First-principles data

1. InSbF$_{6}$ (space group C2/m, monoclinic), +0.75% shear strain between [100] and [010]: MGGAC (remark: doubtful: the cell may not be fully relaxed) calculated band-gap energy 3.61 eV
2. In$_{3}$GaSe$_{3}$S (space group Cm, monoclinic), +1.5% uniaxial strain along [001]: PBEsol+D3(BJ) calculated band-gap energy 0.40 eV
3. Ba2MgF6 (space group I4/mmm), +1.5% biaxial strain in the (001) plane: B1WC calculated band-gap energy 8.66 eV
4. Zr$_{2}$Ti$_{3}$VO$_{2}$ (space group Imm2, orthorhombic), -3.6% uniaxial strain along [010]: HSE calculated band-gap energy 0.00 eV
5. CrIr$_{3}$ (space group Pm$\bar{3}$m, cubic), +2% uniaxial strain along [111]: GGA-PBEsol calculated band-gap energy 0.00 eV
6. K2SrCd2S4 (space group C2/m): HSE calculated band-gap energy 2.69 eV
7. MgCd$_{2}$STe$_{2}$ (space group C2, monoclinic): r2SCAN0 (remark: doubtful) calculated band-gap energy 2.15 eV
8. Sc$_{4}$Ga$_{5}$Si$_{3}$ (space group Cm, monoclinic): r²SCAN calculated band-gap energy 0.00 eV
9. Sr$_{4}$PBiO (space group I4mm, tetragonal): RS-DDH calculated band-gap energy 1.79 eV
10. Y$_{3}$AuCu$_{2}$ (space group P4/mmm, tetragonal): r2SCAN+D3(BJ)+SOC calculated band-gap energy 0.00 eV
11. YTlSnI$_{6}$ (space group P312, trigonal), on the lattice of YTlGeI6: evGW0@r2SCAN calculated band-gap energy 3.91 eV
12. ScNiSn (space group F$\bar{4}$3m, cubic): GGA-PBEsol calculated band-gap energy 0.00 eV